* BaAgAs (#187), (10-11) surface: DFT-r2SCAN surface energy γ 0.75 J m⁻²
* ScRuGe (#189), (10-11) surface: DFT-r2SCAN surface energy γ 1.97 J m⁻²
* LaSbSe (I4/mmm), (001) surface: r²SCAN+rVV10 surface energy γ 0.66 J m⁻²
* BiAs (#160), (01-12) surface: r²SCAN+rVV10 surface energy γ 0.49 J m⁻²
* sulvanite-type Cu<sub>3</sub>TaTe<sub>4</sub>, (100) surface, a different cut: r²SCAN+D4 (remark: may be polar) surface energy γ 0.64 J m⁻²
* LaSn (#63), (010) surface: DFT-PBE surface energy γ 0.60 J m⁻²
* YRhSb (#216), (100) surface, a different cut: DFT-r2SCAN surface energy γ 1.11 J m⁻²
* CuGaAl (#166), (01-12) surface: DFT-r2SCAN surface energy γ 1.21 J m⁻²
* tetragonal Ruddlesden-Popper Sr<sub>3</sub>Hf<sub>2</sub>O<sub>7</sub>, (110) surface: DFT-r2SCAN surface energy γ 1.16 J m⁻²
* KPt<sub>2</sub>P<sub>2</sub> (#12), (111) surface: DFT-r2SCAN surface energy γ 0.39 J m⁻²
* BaLaIr<sub>4</sub> (#216), (111) surface: DFT-PBE surface energy γ 1.15 J m⁻²
* Th<sub>2</sub>GeS (#129), (110) surface: DFT-PBE surface energy γ 0.76 J m⁻²